First-principles data

formula; symmetry; system; method; remark; result; observed
SnTiSi2O8; No. 156; -; PBEsol; doubtful: the cell and its end members may not have kept one structure; energy of mixing from TiSi3O8 and TiSn3O8 in the P3m1 structure -3.388 meV/atom; -
NbS2Br2; No. 2; -; SevenNet-l3i5+D3(BJ) (machine-learned potential); -; volume 23.9 Å³/atom; -
Al2GaInO6; No. 146; neutral V_{Al} defect (site 1 of 2), 40-atom supercell; PBEsol; -; "mean outward shift of the defect site's first shell of neighbours 0.185 Å; largest shift of a host atom 0.384 Å"; -
rutile HfO2; P42/mnm; (001) surface, 11.2 Å film; RPBE; -; ionization potential 5.06 eV; -
Co; No. 225; (1 1 0)-oriented surface, 4.9 Å thin film; CHGNet 0.3.0 (machine-learned potential); -; surface energy 1.74 J/m2; Co (Fm-3m): mean surface energy = 2.282 J/m² (high temperature, near melting point)
Ti6ZrHfSi8; No. 65; -; LDA; -; density of states within about 0.4 eV of the Fermi level 0.569 states/eV per atom; -
WNbS2Se2; No. 187; Sb_{W} defect, Sb doping level: 25%; PBE; doubtful; density of states within about 0.4 eV of the Fermi level 0.539 states/eV per atom; -
Fe; -; thin (111)-oriented layer, around 8 angstroms thick, outermost iron swapped out for nickel; PW91; -; work function 4.48 eV; -
WNbCN; No. 8; (0 1 0)-oriented surface, 7.3 Å thin film; LDA; -; work function 4.53 eV; -
CdSO4; Cmcm; -; r2SCAN; -; formation energy -1.56 eV/atom; CdSO4 (Pmn21): formation enthalpy = -926.17 kJ/mol, or -1.5999 eV/atom (298 K)
Pt4Pd2Ge3; No. 38; (0 1 0)-oriented surface, 17.4 Å thin film; AM05; -; theoretical band gap 0.00 eV; -
Al2AsSb; Cm; -; r2SCAN; -; theoretical band gap 0.93 eV; -
theta-Al2O3; -; (0 0 1)-oriented surface, 22.0 Å thin film; PW91; doubtful: it includes the strain energy of another functional's geometry; surface energy 1.44 J/m2; Al2O3 (phase not stated): mean surface energy = 0.905 J/m² (polycrystal)
ThOSe; No. 129; neutral V_{Se} defect, 24-atom supercell; r2SCAN; doubtful; "net spin moment of the cell 0.222 μB; largest spin moment on one atom 0.007 μB"; -
GaNaCs2Cl6; No. 166; -; PBEsol; -; formation energy -1.72 eV/atom; -
Ga3AlP4; No. 215; -; PBE; -; "density 3.578 g/cm³; mean distance to the nearest neighbour 2.382 Å; lattice constant a 5.508 Å; mean distance from Al to its 4 nearest neighbours 2.379 Å; mean distance from Ga to its 4 nearest neighbours 2.387 Å"; -
tetragonal LaOCl; No. 129; S_{Cl} defect, 1 out of 16; PBE; -; "net spin moment of the cell 1 μB; largest spin moment on one atom 0.621 μB"; -
Zn2NCl; P3m1; sheet, 3 layers; PET-OMAD-S+D3(BJ) (machine-learned potential); -; cleavage energy 0.50 J/m2; -
ScLaBe2O5; No. 9; -; revTPSS; -; hole mass (harmonic mean over directions) 1.216 m_e; -
Ge5Si3; P3m1; neutral Li interstitial, 32-atom cell, Ge-rich; SevenNet-l3i5 (machine-learned potential); -; formation energy -0.32 eV; -
2H-SiC; No. 186; (10-10)-oriented surface, d_slab = 10.7 Å, hydrogen termination; PBEsol; -; surface energy relative to the bulk and H2 molecules 0.010 J/m²; -
Hf4CN2; No. 119; (1 0 0)-oriented surface, 11.3 Å thin film; PBEsol; -; work function 3.15 eV; -
Cd2RbCsF6; No. 225; -; revPBE+D3; doubtful: the cell and its end members may not have kept one structure; energy of mixing from CsCdF3 and RbCdF3 in the Pm-3m structure 2.075 meV/atom; -
W2S3Se; No. 10; 2D slab, layer count 2; LDA; -; ionization potential 5.69 eV; -